Crystal	Case	Method	Remark	Fermi-contact hyperfine coupling a for silicon-29 [MHz]	Anisotropic part b of the silicon-29 hyperfine interaction (where A∥ = a + 2b) [MHz]
elemental silicon-I	substitutional Ag (Ag<sub>Si</sub>), charge +1, spin 1, about Cs symmetry, nucleus: Si with 4 Si at 2.34 to 2.38 Å, 6.09 Å from the atom with the most spin	PBEsol on HSE06 geometries	the ground state is unsure; the isotropic part lacks core polarization	-2.98	-1.38